Computed values

| Formula | Symmetry | Method | Volume [Å³/atom] |
|---|---|---|---|
| NbCo₂Te₃ | P2₁/m, no. 11 | rVV10 | 23.5 |
| YLuHf₄C₃N₃ | P2/m, no. 10 | SevenNet-l3i5 (machine-learned potential) | 13.0 |
| Pt8Cu | I4/mmm | r²SCAN | 15.0 |
| Os3Pd4 | C2/m | PET-MAD-S 1.6 (machine-learned potential) | 14.4 |
| Ni₅CuAu₃ | Imm2, no. 44 | PBEsol | 12.7 |
| KAg₃ZrS₄ | P4̄3m, no. 215 | r²SCAN | 27.3 |
| SrNiSi2 | R-3m | r²SCAN | 18.9 |
| Ba2AgAuAs2 | P-6m2 | PET-OMat-S (machine-learned potential) | 28.4 |